Simulation summary

compound	method	remark	shortest distance to an Ni atom at the bottom of the step [angstrom]	q_Bader at the step foot [e]	Hirshfeld local magnetic moment magnitude at the bottom of the step [μB]
single Co atom adsorbed at the B step edge (triangular microfacet) of Ni(111)	RPBE	the adatom is metastable, as it's lower once it enters or rearranges the surface	2.34	0.17	2.12